We ran r2SCAN on an O atom (bonded to 3 In and 1 Zn; 3.17 Å from the defect) at interstitial H (charge +1; as a hydroxyl; nearest metals Ga at 2.4 Å, Zn at 2.4 Å, Zn at 2.6 Å, In at 2.6 Å and In at 2.7 Å) in a-InGaZnO (In:Ga:Zn = 3:2:1) (remark: not checked against measurements; a learned potential made the glass; without the cell's charged background, about 0.2 eV higher per unit of positive charge; with the core hole its sign may differ) and found that its initial-state O 1s binding-energy shift (relative to its element's mean in the defect-free film) is 0.01 eV and its initial-state O 1s binding-energy shift (relative to the same atom without the defect) is 0.08 eV.

When an O atom (bonded to 4 Ga; 2.59 Å from the defect) at an O vacancy (charge +2; the missing O was bonded to 3 Ga; nearest metals Ga at 1.9 Å, Ga at 1.9 Å, Ga at 2.0 Å, Ga at 3.1 Å and Ga at 3.2 Å) in amorphous Ga2O3 is calculated with r2SCAN (remark: not checked against measurements; a learned potential made the glass; without the cell's charged background, about 0.2 eV higher per unit of positive charge; with the core hole its sign may differ), the initial-state O 1s binding-energy shift (relative to its element's mean in the defect-free film) is 0.15 eV and the initial-state O 1s binding-energy shift (relative to the same atom without the defect) is 0.44 eV.

We ran r2SCAN on an O atom (bonded to 1 In and 2 Ga; 1.91 Å from the defect) at interstitial H (charge -1; as a hydroxyl; nearest metals Ga at 2.5 Å, Ga at 2.6 Å, In at 2.8 Å, Ga at 2.8 Å and Ga at 3.6 Å) in a-InGaZnO (In:Ga:Zn = 1:4:1) (remark: not checked against measurements; a learned potential made the glass; metals trap two of the electrons, and in HSE06 such forms are almost never as stable as charge +1; without the cell's charged background, about 0.2 eV higher per unit of positive charge; with the core hole its sign may differ) and found that its initial-state O 1s binding-energy shift (relative to its element's mean in the defect-free film) is 0.12 eV and its initial-state O 1s binding-energy shift (relative to the same atom without the defect) is -0.13 eV.

When an O atom (bonded to 2 In and 1 Ga; 2.99 Å from the defect) at an O vacancy holding one H (charge -1; as H on metal; the missing O was bonded to 4 In; nearest metals In at 1.8 Å, In at 1.9 Å, In at 2.1 Å, In at 2.8 Å and Ga at 3.7 Å) in amorphous In-Ga-Zn oxide (In:Ga:Zn = 5:1:3) is calculated with r2SCAN (remark: not checked against measurements; a learned potential made the glass; it may ionize in a larger cell; metals trap two of the electrons, and in HSE06 such forms are almost never as stable as charge +1; without the cell's charged background, about 0.2 eV higher per unit of positive charge; with the core hole its sign may differ), the initial-state O 1s binding-energy shift (relative to its element's mean in the defect-free film) is -0.53 eV and the initial-state O 1s binding-energy shift (relative to the same atom without the defect) is -0.08 eV.

We ran r2SCAN on an O atom (bonded to 3 Ga; 3.50 Å from the defect) at interstitial H (charge -1; as a hydroxyl; nearest metals Ga at 2.4 Å, Ga at 2.5 Å, Ga at 2.9 Å, Ga at 3.0 Å and Ga at 3.2 Å) in amorphous Ga-Zn-O with Ga:Zn = 5:1 (remark: not checked against measurements; a learned potential made the glass; metals trap two of the electrons; includes a lasting rearrangement of the glass; without the cell's charged background, about 0.2 eV higher per unit of positive charge; with the core hole its sign may differ) and found that its initial-state O 1s binding-energy shift (relative to its element's mean in the defect-free film) is 0.67 eV and its initial-state O 1s binding-energy shift (relative to the same atom without the defect) is 0.08 eV.

When an O atom (bonded to 4 Zn; 2.72 Å from the defect) at an O vacancy holding two H (charge 0; as two H on metals; the missing O was bonded to 4 Zn; nearest metals Zn at 1.7 Å, Zn at 2.0 Å, Zn at 2.1 Å, Zn at 2.6 Å and In at 3.1 Å) in amorphous In-Zn-O with In:Zn = 1:5 is calculated with r2SCAN (remark: not checked against measurements; a learned potential made the glass; with the core hole its sign may differ), the initial-state O 1s binding-energy shift (relative to its element's mean in the defect-free film) is -0.03 eV and the initial-state O 1s binding-energy shift (relative to the same atom without the defect) is -0.10 eV.

We ran r2SCAN on an O atom (bonded to 2 Ga and 1 Zn; 2.06 Å from the defect) at an O vacancy holding two H (charge +2; as one H on metal and a hydroxyl; the missing O was bonded to 1 Ga and 3 Zn; nearest metals Zn at 1.8 Å, Zn at 1.9 Å, Ga at 2.2 Å, Zn at 2.9 Å and Ga at 3.3 Å) in a-InGaZnO (In:Ga:Zn = 1:3:2) (remark: not checked against measurements; a learned potential made the glass; without the cell's charged background, about 0.2 eV higher per unit of positive charge; with the core hole its sign may differ) and found that its initial-state O 1s binding-energy shift (relative to its element's mean in the defect-free film) is -0.06 eV and its initial-state O 1s binding-energy shift (relative to the same atom without the defect) is 0.10 eV.

We ran r2SCAN on an O atom (bonded to 3 In and 1 Ga; 3.65 Å from the defect) at an O vacancy (charge 0; the missing O was bonded to 2 In and 2 Zn; nearest metals Zn at 1.5 Å, In at 1.9 Å, In at 2.3 Å, Zn at 2.3 Å and Zn at 3.5 Å) in a-InGaZnO (In:Ga:Zn = 3:1:1) (remark: not checked against measurements; a learned potential made the glass; it may ionize in a larger cell; with the core hole its sign may differ) and found that its initial-state O 1s binding-energy shift (relative to its element's mean in the defect-free film) is 0.34 eV and its initial-state O 1s binding-energy shift (relative to the same atom without the defect) is -0.18 eV.

We ran r2SCAN on an O atom (bonded to 1 In, 1 Ga and 2 Zn; 2.96 Å from the defect) at an O vacancy (charge +2; the missing O was bonded to 1 In, 1 Ga and 2 Zn; nearest metals Zn at 1.9 Å, Ga at 2.0 Å, Zn at 2.4 Å, In at 2.5 Å and Ga at 3.2 Å) in amorphous form of InGaZnO₄ (remark: not checked against measurements; a learned potential made the glass; without the cell's charged background, about 0.2 eV higher per unit of positive charge; with the core hole its sign may differ) and found that its initial-state O 1s binding-energy shift (relative to its element's mean in the defect-free film) is 0.26 eV and its initial-state O 1s binding-energy shift (relative to the same atom without the defect) is 0.22 eV.

We ran r2SCAN on an O atom (bonded to 2 Ga and 2 Zn; 3.64 Å from the defect) at interstitial H (charge -1; as H on metal; nearest metals Zn at 1.6 Å, Zn at 1.8 Å, Ga at 2.9 Å, Zn at 3.2 Å and Zn at 3.3 Å) in amorphous Ga-Zn-O with Ga:Zn = 1:1 (remark: not checked against measurements; a learned potential made the glass; usually not the lowest form at this charge; without the cell's charged background, about 0.2 eV higher per unit of positive charge; with the core hole its sign may differ) and found that its initial-state O 1s binding-energy shift (relative to its element's mean in the defect-free film) is 0.58 eV and its initial-state O 1s binding-energy shift (relative to the same atom without the defect) is 0.14 eV.

When an O atom (bonded to 3 Ga; 3.62 Å from the defect) at an O vacancy holding one H (charge +1; as H on metal; the missing O was bonded to 1 In, 1 Ga and 1 Zn; nearest metals Ga at 1.8 Å, Zn at 2.3 Å, In at 2.6 Å, Ga at 3.2 Å and Zn at 3.3 Å) in a-InGaZnO (In:Ga:Zn = 1:2:1) is calculated with r2SCAN (remark: not checked against measurements; a learned potential made the glass; without the cell's charged background, about 0.2 eV higher per unit of positive charge; with the core hole its sign may differ), the initial-state O 1s binding-energy shift (relative to its element's mean in the defect-free film) is 0.43 eV and the initial-state O 1s binding-energy shift (relative to the same atom without the defect) is -0.05 eV.

When an O atom (bonded to 2 Ga and 1 Zn; 3.84 Å from the defect) at an O vacancy (charge +2; the missing O was bonded to 3 Ga; nearest metals Ga at 2.3 Å, Ga at 2.4 Å, Ga at 2.7 Å, Zn at 2.9 Å and Ga at 3.1 Å) in amorphous Ga-Zn-O with Ga:Zn = 2:1 is calculated with r2SCAN (remark: not checked against measurements; a learned potential made the glass; includes a lasting rearrangement of the glass; without the cell's charged background, about 0.2 eV higher per unit of positive charge; with the core hole its sign may differ), the initial-state O 1s binding-energy shift (relative to its element's mean in the defect-free film) is -0.37 eV and the initial-state O 1s binding-energy shift (relative to the same atom without the defect) is -0.44 eV.

We ran r2SCAN on an O atom (bonded to 3 In and 1 Zn; 2.76 Å from the defect) at an O vacancy (charge +2; the missing O was bonded to 3 In; nearest metals In at 2.2 Å, In at 2.4 Å, In at 2.7 Å, Zn at 2.9 Å and In at 3.4 Å) in amorphous In-Zn-O with In:Zn = 5:1 (remark: not checked against measurements; a learned potential made the glass; without the cell's charged background, about 0.2 eV higher per unit of positive charge; with the core hole its sign may differ) and found that its initial-state O 1s binding-energy shift (relative to its element's mean in the defect-free film) is 0.09 eV and its initial-state O 1s binding-energy shift (relative to the same atom without the defect) is 0.31 eV.

We ran r2SCAN on an O atom (bonded to 1 Ga and 3 Zn; 3.30 Å from the defect) at an O vacancy holding two H (charge 0; as two H on metals; the missing O was bonded to 4 Zn; nearest metals Zn at 1.6 Å, Zn at 1.8 Å, Zn at 2.3 Å, Zn at 2.6 Å and Zn at 3.4 Å) in amorphous Ga-Zn-O with Ga:Zn = 1:2 (remark: not checked against measurements; a learned potential made the glass; with the core hole its sign may differ) and found that its initial-state O 1s binding-energy shift (relative to its element's mean in the defect-free film) is 0.03 eV and its initial-state O 1s binding-energy shift (relative to the same atom without the defect) is 0.56 eV.

We ran r2SCAN on an O atom (bonded to 4 Zn; to 5 Zn without the defect; 3.63 Å from the defect) at interstitial H (charge -1; as a hydroxyl; nearest metals Zn at 2.3 Å, Zn at 2.3 Å, Ga at 2.4 Å, Zn at 2.4 Å and Zn at 2.6 Å) in amorphous Ga-Zn-O with Ga:Zn = 1:5 (remark: not checked against measurements; a learned potential made the glass; it may ionize in a larger cell; metals trap two of the electrons, and in HSE06 such forms are almost never as stable as charge +1; without the cell's charged background, about 0.2 eV higher per unit of positive charge; with the core hole its sign may differ) and found that its initial-state O 1s binding-energy shift (relative to its element's mean in the defect-free film) is -0.18 eV and its initial-state O 1s binding-energy shift (relative to the same atom without the defect) is -0.36 eV.

When an O atom (bonded to 1 In and 2 Ga; 3.24 Å from the defect) at an O vacancy holding two H (charge +2; as one H on metal and a hydroxyl; the missing O was bonded to 1 In and 2 Ga; nearest metals Ga at 1.8 Å, Ga at 1.9 Å, In at 2.3 Å, Ga at 3.1 Å and Ga at 3.3 Å) in amorphous In-Ga oxide (In:Ga = 1:5) is calculated with r2SCAN (remark: not checked against measurements; a learned potential made the glass; without the cell's charged background, about 0.2 eV higher per unit of positive charge; with the core hole its sign may differ), the initial-state O 1s binding-energy shift (relative to its element's mean in the defect-free film) is -0.06 eV and the initial-state O 1s binding-energy shift (relative to the same atom without the defect) is -0.01 eV.

When an O atom (bonded to 2 In, 1 Ga and 1 Zn; 2.79 Å from the defect) at an O vacancy with one H 3.7 Å away (charge -1; as H on metal; the missing O was bonded to 4 In; the metals nearest to the vacant site are Ga at 1.7 Å, In at 1.7 Å, In at 1.8 Å, In at 3.2 Å and Zn at 3.6 Å) in a-InGaZnO (In:Ga:Zn = 4:1:1) is calculated with r2SCAN (remark: not checked against measurements; a learned potential made the glass; it may ionize in a larger cell; metals trap two of the electrons, and in HSE06 such forms are almost never as stable as charge +1; without the cell's charged background, about 0.2 eV higher per unit of positive charge; with the core hole its sign may differ), the initial-state O 1s binding-energy shift (relative to its element's mean in the defect-free film) is 0.05 eV and the initial-state O 1s binding-energy shift (relative to the same atom without the defect) is -0.08 eV.

When an O atom (bonded to 3 In and 1 Zn; 3.98 Å from the defect) at interstitial H (charge -1; as H on metal; nearest metals In at 1.9 Å, In at 2.0 Å, Zn at 2.9 Å, In at 3.1 Å and In at 3.1 Å) in amorphous In-Zn oxide (In:Zn = 2:1) is calculated with r2SCAN (remark: not checked against measurements; a learned potential made the glass; usually not the lowest form at this charge; without the cell's charged background, about 0.2 eV higher per unit of positive charge; with the core hole its sign may differ), the initial-state O 1s binding-energy shift (relative to its element's mean in the defect-free film) is 0.10 eV and the initial-state O 1s binding-energy shift (relative to the same atom without the defect) is -0.04 eV.

We ran r2SCAN on an O atom (bonded to 2 In and 2 Ga; 3.48 Å from the defect) at interstitial H (charge -1; as a hydroxyl; nearest metals In at 2.5 Å, In at 2.6 Å, In at 2.7 Å, Ga at 2.8 Å and Ga at 3.1 Å) in amorphous In-Ga oxide (In:Ga = 2:1) (remark: not checked against measurements; a learned potential made the glass; metals trap two of the electrons, and in HSE06 such forms are almost never as stable as charge +1; includes a lasting rearrangement of the glass; without the cell's charged background, about 0.2 eV higher per unit of positive charge; with the core hole its sign may differ) and found that its initial-state O 1s binding-energy shift (relative to its element's mean in the defect-free film) is 0.22 eV and its initial-state O 1s binding-energy shift (relative to the same atom without the defect) is 0.13 eV.

We ran r2SCAN on an O atom (neighbours In at 2.01 Å (which has 5 O), In at 2.08 Å (5 O), In at 2.09 Å (5 O); 2.44 Å from the defect) at an O vacancy (charge +2; the missing O was bonded to 3 In; nearest metals In at 2.1 Å, In at 2.2 Å, In at 2.4 Å, In at 2.8 Å and In at 3.3 Å) in amorphous form of In₂O₃ (remark: not checked against measurements; a learned potential made the glass; without the cell's charged background, about 0.2 eV higher per unit of positive charge; with the core hole its sign may differ) and found that its initial-state O 1s binding-energy shift (relative to its element's mean in the defect-free film) is 0.11 eV and its initial-state O 1s binding-energy shift (relative to the same atom without the defect) is 0.81 eV.

We ran r2SCAN on an O atom (bonded to 1 Ga and 2 Zn; 3.03 Å from the defect) at an O vacancy (charge 0; the missing O was bonded to 4 Zn; nearest metals Zn at 1.6 Å, Zn at 1.8 Å, Zn at 1.9 Å, Zn at 2.6 Å and Ga at 3.5 Å) in a-InGaZnO (In:Ga:Zn = 1:3:6) (remark: not checked against measurements; a learned potential made the glass; with the core hole its sign may differ) and found that its initial-state O 1s binding-energy shift (relative to its element's mean in the defect-free film) is 0.08 eV and its initial-state O 1s binding-energy shift (relative to the same atom without the defect) is 0.18 eV.

When an O atom (bonded to 2 In and 2 Ga; 2.83 Å from the defect) at an O vacancy holding one H (charge +1; as H on metal; the missing O was bonded to 1 In and 2 Ga; nearest metals Ga at 1.8 Å, In at 2.2 Å, Ga at 2.5 Å, Ga at 3.4 Å and Ga at 3.8 Å) in amorphous In-Ga-Zn oxide (In:Ga:Zn = 2:3:1) is calculated with r2SCAN (remark: not checked against measurements; a learned potential made the glass; without the cell's charged background, about 0.2 eV higher per unit of positive charge; with the core hole its sign may differ), the initial-state O 1s binding-energy shift (relative to its element's mean in the defect-free film) is -0.12 eV and the initial-state O 1s binding-energy shift (relative to the same atom without the defect) is 0.02 eV.

When an O atom (bonded to 3 In; 3.60 Å from the defect) at an O vacancy holding two H (charge 0; as two H on metals; the missing O was bonded to 3 In; nearest metals In at 1.9 Å, In at 2.1 Å, In at 2.3 Å, In at 3.1 Å and Ga at 3.4 Å) in a-InGaZnO (In:Ga:Zn = 2:1:1) is calculated with r2SCAN (remark: not checked against measurements; a learned potential made the glass; with the core hole its sign may differ), the initial-state O 1s binding-energy shift (relative to its element's mean in the defect-free film) is -0.55 eV and the initial-state O 1s binding-energy shift (relative to the same atom without the defect) is 0.07 eV.

We ran r2SCAN on an O atom (of a hydroxyl; neighbours Zn at 1.97 Å (which has 4 O), Zn at 2.02 Å (4 O), Zn at 2.14 Å (4 O); H at 0.969 Å; 0.97 Å from the defect) at interstitial H (charge -1; as a hydroxyl; nearest metals Zn at 2.5 Å, Zn at 2.6 Å, Zn at 2.7 Å, Zn at 2.8 Å and Zn at 2.9 Å) in amorphous In-Zn-O with In:Zn = 1:2 (remark: not checked against measurements; a learned potential made the glass; it may ionize in a larger cell; metals trap two of the electrons, and in HSE06 such forms are almost never as stable as charge +1; includes a lasting rearrangement of the glass; without the cell's charged background, about 0.2 eV higher per unit of positive charge; with the core hole its sign may differ) and found that its initial-state O 1s binding-energy shift (relative to its element's mean in the defect-free film) is 0.95 eV and its initial-state O 1s binding-energy shift (relative to the same atom without the defect) is 0.57 eV.